DFT results

scheelite hafnium germanate, (001)-plane biaxial strain: +2.4%, cell clamped out of plane by DFT-PBEsol => calculated E_g^dir 3.830 eV